Calculated properties

harmonic transition-state theory on r²SCAN+rVV10//rev-vdW-DF2 predicts that the reaction IrF2* + H* → IrF* + HF* on Ir(111) (remark: the same calculation in rev-vdW-DF2 missed its lab check on barriers) has a base-10 logarithm of the per-site forward rate constant in s⁻¹ at 200 °C and unit coverages of 8.6, a base-10 logarithm of the per-site forward rate constant in s⁻¹ at 300 °C and unit coverages of 9.3, a base-10 logarithm of the per-site forward rate constant in s⁻¹ at 400 °C and unit coverages of 9.7 and a log10 of the backward rate constant in site⁻¹ s⁻¹ at 300 °C and unit coverages of 7.0.
harmonic transition-state theory on RPBE//rev-vdW-DF2 predicts that the elementary step CH2CNCH* → CHCNCH* + H* at the Al/Ir-terminated (110) surface of IrAl has a log10(k_f/s⁻¹) at 200 °C of 7.8, a log10(k_f/s⁻¹) at 300 °C of 8.7, a log10(k_f/s⁻¹) at 400 °C of 9.3 and a log10 of the backward rate constant in site⁻¹ s⁻¹ at 300 °C and unit coverages of 7.1.
harmonic transition-state theory on RPBE//rev-vdW-DF2 predicts that the reaction MoHCp2* → MoCp2* + H* on Mo(321) has a log10(k_f/s⁻¹) at 200 °C of 12.6, a log10(k_f/s⁻¹) at 300 °C of 12.6, a log10(k_f/s⁻¹) at 400 °C of 12.7 and a log10 of the backward rate constant in site⁻¹ s⁻¹ at 300 °C and unit coverages of 10.2.
harmonic transition-state theory on r²SCAN+rVV10//rev-vdW-DF2 predicts that the dissociation of SiH2N(C(CH3)(NCH3))(CH3)* into SiHN(C(CH3)(NCH3))(CH3)* and H* on Ru(10-15) (remark: the same calculation in rev-vdW-DF2 missed its lab check on barriers) has a log10(k_f/s⁻¹) at 200 °C of 12.6, a log10(k_f/s⁻¹) at 300 °C of 12.8, a log10(k_f/s⁻¹) at 400 °C of 13.0 and a log10 of the backward rate constant in site⁻¹ s⁻¹ at 300 °C and unit coverages of 7.2.
harmonic transition-state theory on optB88-vdW//rev-vdW-DF2 gives the elementary step SiI3CH3* → SiI2CH3* + I* over the silicon-terminated (021) facet of C49-phase TiSi2 (axis convention a < c < b) (remark: the same calculation in rev-vdW-DF2 missed its lab check on barriers) a log10(k_f/s⁻¹) at 200 °C of 12.0, a log10(k_f/s⁻¹) at 300 °C of 12.1, a log10(k_f/s⁻¹) at 400 °C of 12.1, a log10 of the backward rate constant in site⁻¹ s⁻¹ at 300 °C and unit coverages of -0.2 and a log10 of the reactive sticking coefficient at 300 °C of -0.2.
harmonic transition-state theory on r²SCAN+rVV10//rev-vdW-DF2 gives the decomposition CH2CC* → CHCC* + H* over Si-terminated IrSi(011), indexed with b < a < c (remark: the same calculation in rev-vdW-DF2 missed its lab check on barriers) a log10(k_f/s⁻¹) at 200 °C of 0.0, a log10(k_f/s⁻¹) at 300 °C of 2.3, a log10(k_f/s⁻¹) at 400 °C of 3.9 and a log10 of the backward rate constant in site⁻¹ s⁻¹ at 300 °C and unit coverages of 4.0.
harmonic transition-state theory on r²SCAN+rVV10//rev-vdW-DF2 predicts that the reaction cyclo[CH(SiI3)CHCHCHCH]* → cyclo[CH(SiI2)CHCHCHCH]* + I* on Si-terminated NiSi2(111) (remark: the same calculation in rev-vdW-DF2 missed its lab check on barriers) has a log10(k_f/s⁻¹) at 200 °C of 3.3, a log10(k_f/s⁻¹) at 300 °C of 5.0, a log10(k_f/s⁻¹) at 400 °C of 6.2, a log10 of the backward rate constant in site⁻¹ s⁻¹ at 300 °C and unit coverages of -4.8 and a log10 of the reactive sticking coefficient at 300 °C of -0.1.
harmonic transition-state theory on rev-vdW-DF2 predicts that splitting of chemisorbed CH3NCNCH3 into adsorbed CH3NCNCH2 and a hydrogen adatom on Si-terminated CoSi2(111) (remark: this method missed its lab check on barriers) has a log10(k_f/s⁻¹) at 200 °C of -2.2, a log10(k_f/s⁻¹) at 300 °C of 0.5, a log10(k_f/s⁻¹) at 400 °C of 2.3, a log10 of the backward rate constant in site⁻¹ s⁻¹ at 300 °C and unit coverages of 7.1 and a log10 of the reactive sticking coefficient at 300 °C of 0.0.
harmonic transition-state theory on rev-vdW-DF2 predicts that scission of surface-bound RhCl(CO)2 into surface-bound RhCl(CO) and CO on Rh(111) predosed with H to 6.0 atoms/nm² (slab cell with a surface area of 1.01 nm²) (remark: this method missed its lab check on clean surfaces' barriers; the saddle has no imaginary mode on a rigid slab; the saddle is mainly another motion than the bond's breaking; may be too fast, as any rise to the separated fragments isn't counted) has a log10(k_f/s⁻¹) at 200 °C of 11.3, a log10(k_f/s⁻¹) at 300 °C of 11.5, a log10(k_f/s⁻¹) at 400 °C of 11.7 and a log10 of the reactive sticking probability at 300 °C, assuming no blocking by the layer of 0.0.
harmonic transition-state theory on RPBE//rev-vdW-DF2 gives the H-elimination step SiH3N(C(CH3)(NCH3))(CH3)(ad) → SiH2N(C(CH3)(NCH3))(CH3)(ad) + H(ad) on the Ni/Si termination of NiSi(111) (remark: the barrier may be too low, as DFT didn't follow the whole path; it probably has a faster way to split) a log10(k_f/s⁻¹) at 200 °C of 12.7, a log10(k_f/s⁻¹) at 300 °C of 12.8, a log10(k_f/s⁻¹) at 400 °C of 12.9, a log10 of the backward rate constant in site⁻¹ s⁻¹ at 300 °C and unit coverages of 5.5 and a log10 of the reactive sticking coefficient at 300 °C of -5.2.
harmonic transition-state theory on RPBE//rev-vdW-DF2 predicts that the reaction Al(CH3)3* → Al(CH3)2* + CH3* on Al-terminated RuAl(100) precovered with 1.9 tmm per nm² (1.07 nm² cell, tmm: trimethylenemethane) (remark: may be too fast, as any rise to the separated fragments isn't counted) has a log10(k_f/s⁻¹) at 200 °C of 1.0, a log10(k_f/s⁻¹) at 300 °C of 3.0, a log10(k_f/s⁻¹) at 400 °C of 4.5 and a log10 of the reactive sticking probability at 300 °C, assuming no blocking by the layer of -15.3.
harmonic transition-state theory on RPBE//rev-vdW-DF2 predicts that the elementary step Al(CH2CHCH2)I* → Al(CH2CHCH2)* + I* at the Al/Rh-terminated (110) surface of RhAl (remark: DFT didn't follow the whole path) has a log10(k_f/s⁻¹) at 200 °C of 12.5, a log10(k_f/s⁻¹) at 300 °C of 12.6, a log10(k_f/s⁻¹) at 400 °C of 12.6 and a log10 of the backward rate constant in site⁻¹ s⁻¹ at 300 °C and unit coverages of 6.6.
harmonic transition-state theory on r²SCAN+rVV10//rev-vdW-DF2 gives SiH4* → SiH3* + H* on the Sc/Si-terminated ScSi(010) surface (lattice constants c < a < b) (remark: the same calculation in rev-vdW-DF2 missed its lab check on barriers) a log10(k_f/s⁻¹) at 200 °C of 10.0, a log10(k_f/s⁻¹) at 300 °C of 10.5, a log10(k_f/s⁻¹) at 400 °C of 10.8, a log10 of the backward rate constant in site⁻¹ s⁻¹ at 300 °C and unit coverages of 7.6 and a log10 of the reactive sticking coefficient at 300 °C of 0.0.